First-principles data

At the DFT (LDA) level, Ge₂BiAsTe₅ in P3m1, #156 (P3m1 order with 40% unlike pairs) (remark: doubtful: it includes the strain energy of another functional's geometry) shows a total energy minus that of the P3m1 configuration in which 20% of pairs are unlike of 5.641 meV per atom.